Simulation summary

1. Al2PNbO8 (space group Cmmm): TASK harmonic average of the effective mass of holes over crystal directions 1.881 m₀
2. monoclinic Hf<sub>4</sub>S<sub>5</sub>Te<sub>3</sub> (space group Pm): SCAN (remark: doubtful: it includes the strain energy of another functional's geometry) formation energy from the elements -1.44 eV atom⁻¹
3. trigonal Pt<sub>5</sub>S<sub>3</sub>Se<sub>5</sub>Te<sub>2</sub> (space group P3m1): r²SCAN+rVV10 volume 21.3 Å3/atom
4. ZnGa2SiAs4 (space group I-42m), -1% biaxial strain in the (100) plane: r²SCAN strain energy 1.790 meV/atom, mean in-plane stress σ<sub>∥</sub> (positive = tensile) -1.314 GPa
5. Fe5Si (space group C2/m): r²SCAN (remark: doubtful) volume 11.5 Å3/atom
6. orthorhombic NiRh<sub>2</sub> (space group Immm): PBEsol (remark: without LO-TO splitting) top zone-centre optical mode 234 cm⁻¹
7. Ag3IrAu2 (space group P4/mmm): BEEF-vdW formation energy from the elements 0.16 eV atom⁻¹
8. monoclinic YCuSnSe<sub>2</sub>S (space group Cc): r²SCAN calculated energy band gap 1.50 eV
9. tetragonal KMgSb (space group P4/nmm): RS-DDH calculated energy band gap 1.97 eV
10. rhombohedral Al<sub>6</sub>WO<sub>12</sub> (space group R-3), P = 6 GPa: r²SCAN unit-cell parameter a 8.536 Å, unit-cell parameter c 7.981 Å, volumetric mass density 5.319 g/cm^3, average distance from each atom to its closest neighbor 1.853 Å, minimum first-shell coordination distance d<sub>min</sub> of O 1.829 Å, d<sub>max</sub> from O to its first coordination shell 2.001 Å
11. tetragonal Ca<sub>2</sub>LaNi (space group P4mm): PET-OMat-S (machine-learned potential) bulk modulus B 29 GPa
12. rhombohedral Na<sub>2</sub>SiSeO<sub>6</sub> (space group R3): PBEsol (remark: doubtful) harmonic average of the effective mass of holes over crystal directions 7.346 m₀
13. Al5As2Sb3 (space group I-4m2), -1% biaxial strain in the (001) plane: HSE06 calculated energy band gap 1.42 eV
14. monoclinic calcium hexafluorotitanate (space group C2/m): DSH calculated minimum direct energy gap 11.72 eV
15. hexagonal ZrOsGa (space group P-62m): PBEsol (remark: without LO-TO splitting) top zone-centre optical mode 295 cm⁻¹
16. tetragonal Mg<sub>3</sub>Pt<sub>2</sub>Au (space group P4/mmm): HSE06 electronic DOS in a window of about ±0.4 eV centered on the Fermi energy 0.212 states/eV per atom
17. tetragonal TbMnCoSi<sub>2</sub> (space group I-4m2): PBEsol volume 14.6 Å3/atom
18. InAlCl6 (space group C2): LDA electron band mass 0.72 m₀
19. orthorhombic Hg<sub>2</sub>ZnSeTe<sub>2</sub> (space group Imm2), P = 3 GPa: Stillinger-Weber (force field) volume 28.2 Å3/atom
20. Ba2GaO3Cl (space group P4/nmm): r²SCAN ε(0) 16.7
21. tetragonal Sc<sub>2</sub>VZnN (space group P4/mmm): PET-OMat-S (machine-learned potential) bulk modulus B 121 GPa
22. Mg2Zn2SeS3 (space group C2): PBEsol frequency of the lowest Γ-point optical mode (negative values denote imaginary frequencies) 87.15 cm⁻¹, mean electronic dielectric constant ε<sub>∞</sub> 5.237, orientationally averaged refractive index in the long-wavelength limit 2.288
23. C54-titanium disilicide, -1% (010) biaxial strain: TASK electronic DOS in a window of about ±0.2 eV centered on the Fermi energy 0.314 states/eV per atom
24. monoclinic Ag<sub>2</sub>B<sub>2</sub>SeTe<sub>3</sub> (space group C2), +3% (001) biaxial strain: r²SCAN d<sub>max</sub> from B to its first coordination shell 2.339 Å, strain perpendicular to the (001) plane -3.279 %